CAM-B3LYP predicts that RuPSe in P21/c has a theoretical band gap of 3.40 eV.